DFT results

- BiTaOF6 in No. 4: HSE06 theoretical band gap 5.72 eV
- Y2GeI2 in No. 166: rev-vdW-DF2 theoretical band gap 0.14 eV